1. CdF₂ (110) covered by Sn (100): r2SCAN+rVV10 with HSE06 band edges Schottky barrier Φn 0.43 eV
2. Ta₃N₅ (110) covered by Al (111): r2SCAN+rVV10 with HSE06 band edges Schottky barrier Φn 0.23 eV